the reaction Mo(CH2CHCHCH2)* → Mo(CH2CHCHCH)* + H* on Mo(110); rev-vdW-DF2 (remark: this method missed its lab check); activation energy from the adsorbed reactant: 0.69 eV
wurtzite AlN [P6_3mc, hexagonal], Si–C complex (SiAl–CN), charge 0, atom: C with 1 Si at 1.78 Å and 3 Al at 1.93 to 1.95 Å, part of the defect; r2SCAN ΔSCF (remark: such values missed their lab check); ΔE_B(C 1s) relative to C_N (q = -1): 1.26 eV; initial-state C 1s binding-energy shift with respect to the C_N defect with charge -1: 1.19 eV; core-hole screening contribution to the C 1s binding-energy shift with respect to substitutional C_N with charge -1: 0.07 eV
amorphous In-Ga-Zn-O (In:Ga:Zn = 1:1:2), O atom (bonded to 1 In, 1 Ga and 2 Zn; 2.97 Å from the defect) at an O vacancy holding one H (charge +1; as H on metal; the missing O was bonded to 2 In and 2 Zn; nearest metals Zn at 1.8 Å, In at 2.1 Å, In at 2.3 Å, Zn at 2.5 Å and In at 3.1 Å); LAK on r2SCAN geometries (remark: such values missed their lab check; a learned potential made the glass); electric quadrupole coupling constant C_Q of the O-17 nucleus: -2.96 MHz
gas-phase ion-pair formation e⁻ + ZrMeCl2 → ZrCl2⁺ + CH3⁻ + e⁻; CCSD(T)//ωB97X-D3(BJ) (remark: not checked against measurements); thermochemical threshold E_th(0 K): 10.36 eV
amorphous InGaZnO4 of low density (5.53 g/cm³), O atom (neighbours Ga at 1.84 Å (which has 4 O), Zn at 1.96 Å (4 O), In at 2.15 Å (5 O)), defect-free, quenched sample 4; HSE06 ΔSCF on r2SCAN geometries (remark: not checked against measurements; a learned potential made the glass); O 1s binding energy relative to the average for oxygen in the defect-free film: -0.40 eV
heavily molybdenum-doped SnO2 (P42/mnm) with 2.08% tin-site substitution (5.7×10²⁰ cm⁻³), periodically doped with neutral impurities, r2SCAN cell parameters from before doping, excluding SOC; TASK on r2SCAN geometries (remark: not checked against measurements); computed mean energy of the lowest majority-spin impurity band in the gap (above the valence band edge): 1.63 eV; computed bottom of the lowest majority-spin impurity band in the gap (above the valence band edge): 1.62 eV; computed top of the lowest majority-spin impurity band in the gap (above the valence band edge): 1.63 eV; fractional occupation of the lowest-energy majority-spin impurity band in the gap: 100 %; share on Mo of the lowest majority-spin impurity band in the gap: 77 %; share on Mo's neighbors of the lowest majority-spin impurity band in the gap: 8 %
reaction Ru(cod)(CO)3(g) + 8 NH3(g) → Ru(s) + 8 HCN(g) + 3 CO(g) + 14 H2(g), cod: 1,5-cyclooctadiene; ωB97M-V with measured sublimation enthalpies (remark: this method missed its lab check); ΔH_rxn(298 K): 15.84 eV
Cu [Fm-3m, cubic], free-standing (110) slab, 0.76 nm thick,, 6-atomic-layer slab, ordered F adsorption on the top side at a coverage of 5.5 × 10¹⁴ atoms/cm²; DFT-r2SCAN; adsorbate height h_F measured from the film's topmost atom: 1.43 Å; shortest F–Cu adsorbate–substrate distance: 1.92 Å
the gas-phase reaction Hf(iBu)Cl3 → HfHCl3 + Me2C=CH2; transition-state theory on r2SCAN-D4//PBE0-D3(BJ) (remark: not checked against measurements; the saddle lies below the separated products); log10 k_uni (s⁻¹) in the high-pressure limit at 200 °C: 1.7; log10 k_uni (s⁻¹) in the high-pressure limit at 300 °C: 3.7; log10 k_uni (s⁻¹) in the high-pressure limit at 400 °C: 5.2
Si2H6 on amorphous HfO2 with 6.7 OH/nm², 0.84 intact molecules per nm²; r2SCAN+rVV10 (remark: not checked against measurements; one small patch, and a learned potential made the glass); adsorption energy (negative if bound): -0.60 eV
bare W(110) slab, tetraisopropoxohafnium adsorbed on a full inhibitor layer of aniline (bound by aniline → C6H6N* + ½ H2; 2.0 per nm²), less one molecule per cell,, lateral cell area 1.48 nm², under 10 Pa of gas; transition-state theory on optB88-vdW//r2SCAN+rVV10 (remark: not checked against measurements; with estimated vibrations); common logarithm of the fraction of sites occupied by the intact molecule at equilibrium at 250 °C, disregarding reactions: 0.0
(010) YF3, ligand transfer F* + Hacac → acac* + HF, which hands acac to a top Y atom (originally bonded to 8 F), 1.66 nm² surface cell; transition-state theory on HSE06-D3(BJ)//r2SCAN+rVV10 (remark: r2SCAN+rVV10 missed its lab check on barriers; the products lie above the transition state); log10 of the kinetic constant in s⁻¹ for the adsorbed molecule passing over the barrier at 150 °C: 6.5; log10 of the kinetic constant in s⁻¹ for the adsorbed molecule passing over the barrier at 250 °C: 7.6; log10 of the kinetic constant in s⁻¹ for the adsorbed molecule passing over the barrier at 350 °C: 8.3
2L SnS2 (antiparallel, AbC CbA), in-plane lattice strained -2% along both axes, site letters run upward, cations lowercase and anions uppercase; DFT (LDA) (remark: not checked against measurements); total energy relative to the AbC AcB stacking: 69.61 meV per unit cell; interlayer separation measured between the facing planes of atoms: 3.642 Å
reaction SiCl2* → SiCl* + Cl* on Ni/Si-terminated NiSi(111) precovered with 3.5 Cl per nm², surface cell area 1.16 nm²; harmonic transition-state theory on rev-vdW-DF2 (remark: this method missed its lab check on clean surfaces' barriers; the saddle has no imaginary mode on a rigid slab; the surface itself rearranges; the layer rearranges into a higher form than its reference, and a lower one may exist; any barrier to entering the layer is left out); common logarithm of the reaction probability per surface collision from the gas phase at 300 °C, layer blocking not included: 0.0
non-crystalline SiO2 with 4.1 surface OH groups per square nanometer, reaction [C2H3O2]* + Ru(PhEt)(Et-chd) → [C2H3O2]Ru(PhEt)* + Et-chd (Ru(PhEt)(Et-chd) = (1-ethyl-1,4-cyclohexadiene)(ethylbenzene)ruthenium) at a full inhibitor layer of acetic acid (bound by AcOH + OH* → C2H3O2* + H2O; 3.4 per nm²), less one molecule per cell,, lateral cell area 1.45 nm², under 10 Pa of gas; transition-state theory on optB88-vdW//r2SCAN+rVV10 (remark: not checked against measurements; crowded by its periodic images; from a constrained structure, not a true saddle; one patch of a glass that a learned potential made; the products lie above the transition state; the slab has a lower form; with estimated vibrations); log₁₀ of the net reaction rate per surface site (s⁻¹) at 150 °C, side reactions ignored: -19.7; log₁₀ of the net reaction rate per surface site (s⁻¹) at 250 °C, side reactions ignored: -16.2; log₁₀ of the net reaction rate per surface site (s⁻¹) at 350 °C, side reactions ignored: -13.9
indium zinc oxide (amorphous, 2 In per 1 Zn), In atom (bonded to 6 O; 3.26 Å from the defect) at an O vacancy (charge 0; the missing O was bonded to 3 In; nearest metals In at 1.4 Å, In at 2.1 Å, In at 2.4 Å, In at 3.3 Å and In at 3.3 Å); HSE06 on r2SCAN geometries (remark: such values missed their lab check, which had only other elements; a learned potential made the glass); ¹¹⁵In quadrupolar coupling constant C_Q: 187 MHz